Computed values

| Compound | System | Theory | Remark | Mean defect-induced phonon scattering rate at 1.5 THz [ns⁻¹] | Mean defect-induced phonon scattering rate at 2 THz [ns⁻¹] | Mean defect-induced phonon scattering rate at 3 THz [ns⁻¹] | Mean defect-induced phonon scattering rate at 4 THz [ns⁻¹] | Mean defect-induced phonon scattering rate at 6 THz [ns⁻¹] | Mean defect-induced phonon scattering rate at 8 THz [ns⁻¹] |
|---|---|---|---|---|---|---|---|---|---|
| alpha-gallium oxide | interstitial nickel (Ni_i), q = +2, S = 2/2, without phonon–carrier scattering, n_def = 1×10²⁰ cm⁻³ | PBEsol (partly with r2SCAN force constants) + T-matrix and Boltzmann transport | the same calculation in r2SCAN missed its lab check on dopants that give free carriers; the defect's scattering is probably a little low; leaves out scattering by the defect's spin or reorientation | 5.6 | 20 | 150 | 130 | 140 | 170 |